Pd4Al3Ga3 (Pc) was studied in PET-OMAD-S (machine-learned potential), where its Hill shear modulus equals 53.55 GPa, its VRH-averaged elastic modulus E equals 140.7 GPa, its ΔE vs. P2/c order equals 9.122 meV atom⁻¹, its Hill-averaged Poisson ratio equals 0.313, its polycrystalline longitudinal sound velocity equals 5.130 km s⁻¹ and its polycrystalline transverse sound velocity equals 2.675 km s⁻¹. Be2BO3H (R-3c) ((0001) biaxial strain, ε = -3%) was studied in r2SCAN+rVV10, where its calculated energy band gap equals 6.70 eV. Within GAM, CdSrCrSnO6 (F-43m) is found to have a V/N of 12.6 Å3/atom. MoW3S8 (Imm2) (-0.5% uniaxial strain parallel to [100]) was studied in rev-vdW-DF2 (remark: doubtful), where its electron band mass equals 0.57 m_e.